With HSE06 on r²SCAN geometries, we obtain for an O atom (bonded to 3 In and 1 Ga; 3.01 Å from the defect) at an O vacancy holding one H (charge +1; as H on metal; the missing O was bonded to 4 In; nearest metals In at 2.2 Å, In at 2.3 Å, In at 2.5 Å, In at 2.5 Å and Ga at 3.5 Å) in underdense amorphous InGaZnO4 of density 5.53 g/cm³ (remark: such values missed their lab check; a learned potential made the glass) an electric quadrupole coupling constant C_Q of the O-17 nucleus of -2.96 MHz.